Task: estimate the r²SCAN+rVV10 result for AgZnGaTe3 (Cm).
Answer: electron DOS effective mass 0.11 m_e, 300 K effective density of conduction-band states N_C 8.6e+17 cm^-3, energy separation to the next conduction band 1.36 eV, m_h* 0.46 m_e, effective hole mass for density of states calculations 1.9 m_e and N_V (300 K) 6.5e+19 cm^-3